First-principles data

- Cl-covered Ge(001)-2×1, reaction Ge2H6(g) + Cl* → GeH3* + GeH3Cl(g) (exchange with a surface group; the two bonds swap partners) at a surface Sn atom next to Ge, 2.56 nm² cell: ωB97M-V//r2SCAN+rVV10 (remark: not checked against measurements; other bonds change too) reaction energy (from the separated reactants to the separated products) -0.44 eV, reaction energy (from the separated reactants to the adsorbed products, before desorption) -0.74 eV, desorption energy of the gaseous product 0.30 eV
- reaction Al(C2H5)(dmap)* → Al(dmap)* + C2H5* on Al-terminated NiAl(100), dmap: 1-dimethylamino-2-propoxide: optB88-vdW//rev-vdW-DF2 (remark: this method puts whole depositions too far uphill) reaction energy (each species adsorbed separately) -0.25 eV
- SiH2I2(ads) → SiHI2(ads) + H(ads) on TaSi2(10-12) (Si termination, Si precoverage 11.8 nm⁻²), A = 1.53 nm²: r2SCAN+rVV10//rev-vdW-DF2 (remark: not checked against measurements) reaction energy (each species adsorbed separately) -1.32 eV
- CH2CHCH* + O* -> CHCHCH* + OH* on Rh (100): optB88-vdW//rev-vdW-DF2 (remark: not checked against measurements) reaction energy (each species adsorbed separately) -0.29 eV
- amorphous Si4O5N2, reaction Si-O + HBr → Si-Br + H-O of one molecule with one Si-O bond, mean over 3 typical bonds: PBE0-D3(BJ) on r2SCAN+rVV10 geometries (remark: the same calculation in r2SCAN+rVV10 missed its lab check on reaction energies; a learned potential made the glass; at some sites the attacked bond doesn't fully break) reaction energy (from the free gas and the empty glass, negative if favourable) 1.58 eV
- hydroxylated α-cristobalite SiO2(101) with 4.9 single silanols per nm², reaction O-Co(C5H5)* + iPrOH → O-Co(OiPr)* + CpH (co-reactant's ligand exchange; following O-H* + CoCp2 → O-Co(C5H5)* + CpH; the grafted Co is bonded to one O and one OH of the surface), surface supercell of 1.63 nm²: RPBE//r2SCAN+rVV10 (remark: not checked against measurements; a second program differs on some of this step's energies; the reference surface isn't in its lowest form; the reference surface relaxed to a lower form) reaction energy (from the separated reactants to the separated products) 0.43 eV, reaction energy (from the separated reactants to the adsorbed products, before desorption) 0.24 eV, desorption energy of the gaseous product 0.19 eV
- glassy Y2Si2O7, reaction Si-O + NH3 → Si-NH2 + H-O of one molecule with one Si-O bond, one typical bond, r(Si–O) = 1.64 Å, CN(attacked Si) = 4 O, CN(leaving O) = 1 Si + 2 Y, θ at O = 121°, 128° relative to the bond: PBE0-D3(BJ) on r2SCAN+rVV10 geometries (remark: the same calculation in r2SCAN+rVV10 missed its lab check on reaction energies; a learned potential made the glass; other bonds change too; the search is unsure in glasses with a metal) reaction energy (from the free gas and the empty glass, negative if favourable) 1.03 eV
- reaction Al(Me-amd)(C2H5)* → Al(C2H5)* + Me-amd* on Al/Cu-terminated η2-CuAl(001) (axes b < c < a), Me-amd: N,N'-dimethylacetamidinate: optB88-vdW//rev-vdW-DF2 (remark: this method puts whole depositions too far uphill) reaction energy (each species adsorbed separately) 0.50 eV
- dissociation of adsorbed P(CH3)2 into adsorbed PCH3 and CH3 on the (101) surface of θ-CuAl2, Al/Cu-terminated: RPBE//rev-vdW-DF2 (remark: not checked against measurements) reaction energy (each species adsorbed separately) 0.05 eV
- elementary step H2O(ads) + I(ads) → HI(ads) + OH(ads) on NiSi(010) (Ni/Si termination, axes b < a < c): rev-vdW-DF2 (remark: not checked against measurements) reaction energy (each species adsorbed separately) 0.55 eV
- otherwise clean Ge(001)-2×1, reaction SbH2* → SbH* + H* (decomposition of an adsorbed fragment; the group's H moves to a surface Ge atom that is two bonds from its site, and its Sb atom bonds to a surface Ge atom that is two bonds from its site) at the two atoms of one dimer (Ge-SbH2 and Ge-H), 2.56 nm² cell: RPBE//r2SCAN+rVV10 (remark: not checked against measurements) reaction energy -0.12 eV, reaction energy (to the product, at the best site found) -0.50 eV
- surface reaction CHCHCCHCH_ads → CHCHCCH_ads + CH_ads over Ir(100): r2SCAN+rVV10//rev-vdW-DF2 (remark: not checked against measurements) reaction energy (each species adsorbed separately) -0.16 eV
- surface decomposition of AlH(CH3)2Cl* to AlH(CH3)2* + Cl* on the Al termination of Ni2Al3(10-11): rev-vdW-DF2 (remark: this method puts whole depositions too far uphill) reaction energy (each species adsorbed separately) -0.17 eV
- glassy Nb2O5, reaction Nb-O + HBr → Nb-Br + H-O of one molecule with one Nb-O bond, one representative site, d(Nb–O) = 1.94 Å, ∠Nb–O–Nb = 166°, attacked Nb bound to 7 O, leaving O to 2 Nb: r2SCAN on r2SCAN+rVV10 geometries (remark: the same calculation in r2SCAN+rVV10 missed its lab check on reaction energies; a learned potential made the glass; other bonds change too; the search is unsure in glasses with a metal; the attacked bond doesn't fully break) reaction energy (from the free gas and the empty glass, negative if favourable) 0.59 eV
- glassy MgSiO3, reaction Si-O + HBr → Si-Br + H-O of one molecule with one Si-O bond, lowest obtained in a survey of bonds of the same type: r2SCAN+rVV10 (remark: this method missed its lab check on reaction energies; a learned potential made the glass; the search is unsure in glasses with a metal; the attacked bond doesn't fully break) reaction energy (from the free gas and the empty glass, negative if favourable) 0.47 eV
- the reaction CH3CHCCHCCHCH* → CH3CCCHCCHCH* + H* on Co/Si-terminated CoSi2(110): optB88-vdW//rev-vdW-DF2 (remark: not checked against measurements) reaction energy (each species adsorbed separately) 0.84 eV